First-principles data

Calculations on CuGeAsSe in R3m, rhombohedral with HSE06 hybrid DFT (remark: doubtful: it includes the strain energy of another functional's geometry) yield an energy of formation of -0.23 eV/atom.

Calculations on ScTiPd3Au4 in Cm, monoclinic with DFT (PBEsol) yield an energy of formation of -0.59 eV/atom.

With DFT (PBEsol), we obtain for Li4ScIn3Te8 in C2/m, monoclinic an energy of formation of -0.66 eV/atom.

With r2SCAN+D3(BJ), we obtain for HgTeSe2 in C2/m, monoclinic an energy of formation of -0.13 eV/atom.

With HSE06 hybrid DFT, we obtain for Mg2CdSe3 in Cc, monoclinic an energy of formation of -1.20 eV/atom.

With optB88-vdW, we obtain for a 2D sheet of W2Mo3S2Se8 in Cm, monoclinic (1 layer) (remark: doubtful: it includes the strain energy of another functional's geometry) an energy of formation of -0.58 eV/atom.

Calculations on NiPt3Ag2Cu2Al8 in Fmm2, orthorhombic with r2SCAN meta-GGA yield an energy of formation of -0.42 eV/atom.

With AM05, we obtain for SnGe in P6_3/mmc, hexagonal (remark: doubtful: it includes the strain energy of another functional's geometry) an energy of formation of 0.03 eV/atom.